Neutral antisite lithium on the niobium sublattice in LiNbTe₂ (P6₃/mmc, hexagonal) (32-atom cell) was studied in PBEsol, where its mean radial displacement of the defect's first coordination shell (positive outward) equals 0.026 angstrom and its largest displacement of a host atom equals 0.179 angstrom.

Within HSE06, W2AlInO8 (Cm) is found to have an average distance between Al and its 6 nearest neighbours of 1.929 angstrom and an average distance between In and its 6 nearest neighbours of 2.118 angstrom.